Simulation summary

Compound; System; Theory; Remark; Result
Si(100)-(2×1) slab fully Cl-capped at the dimers, one Cl per dimer atom; "etch step Cl(g) → Cl (on its neighbour Si), with the surface's C-Si (the named bond) parted (the first reaction of Cl• near the C-Si dimer bond of (*Si)2(*SiCl)CCl; C in place of the reacting Si atom), 1.18 nm² surface cell"; rev-vdW-DF2//r2SCAN+rVV10; "r2SCAN+rVV10 missed its lab check on barriers; another bond may react more easily; its electronic state is in doubt; semilocal DFT tends to lower or remove radicals' barriers; the etchant has already bound at the start; the saddle may be that of another motion"; activation barrier from an intermediate 0.58 eV
H-Ge(100) surface (2×1, 1 H on each dimer atom); etch step (*Ge)2(*GeH)Ge(OH) + HF(g) → (*Ge)2GeF(OH) + *GeH2 (HF breaking the Ge-Ge dimer bond), 1.28 nm² surface cell; r2SCAN+rVV10; this method missed its lab check on barriers; "ΔE‡ relative to the adsorbed reactants 1.53 eV; ETS (relative to separated reactants) 0.86 eV; reverse barrier 1.51 eV"
α-cristobalite SiO2(101) surface with 4.9 single silanol groups/nm²; "reaction Ta-O-H* + TiCl4 → Ta-O-TiCl3* + HCl (next cycle's ligand exchange; following O-H* + TaCl5 → O-TaCl4* + HCl and then O-TaCl4* + H2O → O-TaCl3(OH)* + HCl and then O-TaCl3(OH)* + H2O → O-TaCl2(OH)2* + HCl and then O-TaCl2(OH)2* + H2O → O-TaCl(OH)3* + HCl and then O-TaCl(OH)3* + H2O → O-Ta(OH)4* + HCl; the grafted Ta is bonded to one O and one OH of the surface), 1.63 nm² supercell"; HSE06-D3(BJ)//r2SCAN+rVV10; r2SCAN+rVV10 missed its lab check on barriers; "barrier height ΔE‡ referenced to the adsorbed reactant state 1.01 eV; energy of the transition state with respect to the infinitely separated reactants -0.49 eV; backward activation energy from the adsorbed product complex 0.31 eV"
Ge(001)-(2×1):H surface, apart from the reacting sites; "reaction GeCl4(g) → GeCl3* + Cl* (dissociative adsorption; GeCl3 goes to the Sn atom and Cl to the Ge atom) at neighbouring atoms of two dimers in one row (bare Ge and bare Sn), 2.56 nm² surface cell"; RPBE//r2SCAN+rVV10; "r2SCAN+rVV10 missed its lab check on barriers; a lower path may exist"; "forward reaction barrier from the adsorbed state 0.10 eV; TS energy vs. separated reactants 0.51 eV; reverse barrier 1.84 eV; energetic span δE, max(Ej − Ei) with state j after state i 0.51 eV"
clean (110) face of InAs; "reaction GeH4(g) → GeH3* + H* (dissociative adsorption; GeH3 goes to the In atom and H to the As atom) at two bonded surface atoms (bare In and bare As), 1.57 nm² surface cell"; rev-vdW-DF2//r2SCAN+rVV10; r2SCAN+rVV10 missed its lab check on barriers; "forward reaction barrier from the adsorbed state 1.21 eV; TS energy vs. separated reactants 0.94 eV; reverse barrier 1.00 eV; energetic span δE, max(Ej − Ei) with state j after state i 1.21 eV"
β-Si3N4(0001) terminated with 6.0 NH2/nm² and 6.0 NH/nm²; "etch step (*N)2SiF2 + HF(g) + HF(g) → (*N)SiF3 + *NH + HF(g) (HF breaking the Si-N back bond, with a second HF as the proton's relay; once the site has reacted with 1 HF; the site also has a dative bond to *NH2), 1.50 nm² surface cell"; rev-vdW-DF2//r2SCAN+rVV10; "r2SCAN+rVV10 missed its lab check on barriers; a barrierless path may exist; a higher saddle may lie on the way; a lower path may exist; the saddle covers only a later part of the step"; "intrinsic barrier from the adsorbed state 1.26 eV; ETS relative to the separated reactants -0.36 eV"
adsorbate-free m-ZrO2(001); etch step CF3I(g) → CF3 (on 1 O and 1 Zr) + I (on 2 Zr), with the surface's O-Zr formed (CF3I breaking its C-I bond), 1.07 nm² surface cell; RPBE//r2SCAN+rVV10; "not checked against measurements; the surface is metastable, as it has a lower form"; "intrinsic barrier from the adsorbed state 1.89 eV; ETS relative to the separated reactants 2.10 eV; reverse barrier 3.05 eV; highest overall barrier between any state and a later state on the energy profile 2.10 eV"
hydroxylated m-HfO2(001) (7.6 bridging OH nm⁻²); "reaction O-H* + O-SiH2(NEt2)* → (O)2SiH2* + HNEt2 (later ligand exchange; following O-H* + SiH2(NEt2)2 → O-SiH2(NEt2)* + HNEt2; the grafted Si is bonded to one O of the surface), 1.06 nm² supercell"; RPBE//r2SCAN+rVV10; r2SCAN+rVV10 missed its lab check on barriers; "activation energy 0.71 eV; backward activation energy from the adsorbed product complex 1.50 eV"
GaN(0001) at θ(F) = 0.75 ML with respect to top-layer Ga; ligand transfer F* + Hacac → acac* + HF, which hands acac to a top Ga atom (originally bonded to 3 N and 3 F), 1.40 nm² surface cell; RPBE//r2SCAN+rVV10; "r2SCAN+rVV10 missed its lab check on barriers; a higher saddle may lie on the way; other bonds change too; the barrier may be largely the molecule's release from another site; the polar slab has an unscreened field"; "intrinsic barrier from the adsorbed state 0.51 eV; ETS relative to the separated reactants -0.71 eV; backward barrier from the adsorbed product state 0.44 eV"
otherwise bare β2(2×4)-reconstructed GaAs(001) surface; "reaction C(CH3)3* → H* + CH2C(CH3)2(g) (β-hydride elimination; the group's β H atom goes to the As atom that bore the alkyl) at the two atoms of one dimer (As-C(CH3)3 and bare As), upper dimer, 2.55 nm² supercell"; rev-vdW-DF2//r2SCAN+rVV10; "not checked against measurements; a higher saddle may lie on the way; a lower path may exist; other bonds change too; the saddle covers only part of the step; the surface rearranged as it relaxed"; "activation energy 1.65 eV; backward barrier from the adsorbed products 0.48 eV"
otherwise adsorbate-free GaSb(110) surface; "reaction PHC(CH3)3* → PH* + H* + CH2C(CH3)2(g) (β-hydride elimination; the group's β H atom goes to a surface Sb atom that is three or more bonds from its site) at two bonded surface atoms (Ga-PHC(CH3)3 and Sb-H), 1.58 nm² surface cell"; RPBE//r2SCAN+rVV10; "not checked against measurements; a lower path may exist"; "kinetic barrier, largest minimum-to-TS energy rise 2.68 eV; backward barrier from the adsorbed products 0.24 eV; overall activation energy, largest rise from any state to a later one, with desorption included 2.68 eV"
(10-10) face of AlN with no preadsorbed species; "etch step *AlCl + Cl2(g) → *AlCl-Cl + Cl (on 1 Al), where Cl is shared with Al (Cl2 splitting its Cl-Cl bond; once the site has reacted with 1 Cl2), 0.93 nm² surface cell"; HSE06-D3(BJ)//r2SCAN+rVV10; "not checked against measurements; a higher saddle may lie on the way; a lower path may exist; a spin crossing wasn't calculated; its electronic state is in doubt; the saddle covers only a later part of the step"; "activation barrier with respect to the path's initial configuration 0.06 eV; ETS (relative to separated reactants) -2.90 eV"
amorphous-phase MgAl2O4; reaction Al-O + HF → Al-F + H-O of one molecule with one Al-O bond, for one 1.76 Å Al–O bond chosen for a low-energy transition state, attacked Al bonded to 4 O, leaving O bonded to 2 Al and 1 Mg at 109° and 151° to that bond; PBE0-D3(BJ) on r2SCAN+rVV10 geometries; "barely checked against measurements; a learned potential made the glass; other bonds change too; probably about 0.2 eV too low, to judge by coupled cluster on molecules; the search is unsure in glasses with a metal; includes the molecule's move from another atom, where it may react more easily; the attacked bond doesn't fully break; a higher saddle may lie on the way"; reaction barrier measured from the molecule's most stable state beside the bond 0.11 eV